Computed values

crystal	case	theory	remark	mean bond distance from O to its 2 nearest-neighbor cations at the surface the polarization points toward [Å]	mean Bader charge of 2-coordinate oxygen at the positively polarised face [e]	mean bond distance from O to its 3 nearest-neighbor cations at the surface the polarization points toward [Å]	mean Bader charge of 3-coordinate oxygen at the positively polarised face [e]
freestanding (011)-oriented Hf₀.₅Zr₀.₅O₂ thin film 8 cation layers thick, cut from the ferroelectric orthorhombic Pca2_1 phase	[001] polar axis, Hf and Zr on alternating atomic planes, pristine surfaces	r2SCAN+rVV10	not checked against measurements; it may have no barrier to the lower form; only metastable	2.01	-1.27	2.14	-1.32